Formula & Method & Remark & Hopping activation energy on the upper side of the step, on the terrace [eV] & E$_a$ for hopping along the step foot [eV] & Hopping barrier for interlayer transport down the step, measured from the upper-edge site [eV] & ESB for a descending hop (descent transition state relative to terrace transition state) [eV] & Step-descent barrier by exchange, from the upper step edge [eV] & Ehrlich–Schwoebel barrier for exchange (step-descent saddle energy minus terrace saddle energy) [eV] \\
\hline
Zr monomer at an A step (square microfacet) on Ni(111) & RPBE & the same calculation in r2SCAN+rVV10 missed its lab check on barriers & 0.089 & 0.206 & 0.869 & 1.060 & 0.141 & 0.331 \\
a single Mn adatom at a close-packed step of Ag(100) & RPBE & the same calculation in r2SCAN+rVV10 missed its lab check on barriers & 0.452 & 0.313 & 0.575 & 0.193 & 0.235 & -0.147 \\